Calculated properties

oxygen vacancy occupied by one hydrogen atom in low-density amorphous InGaZnO<sub>4</sub> (ρ = 4.75 g/cm³), defect charge +1, H bridging Ga and In at 1.67 and 1.99 Å respectively, H to nearest O 2.66 Å
functional: r2SCAN
remark: a learned potential made the glass; this method's wavenumbers just missed their lab check
wavenumber of the stiffest harmonic H mode: 1587 1/cm
Bader charge on H: -0.48 e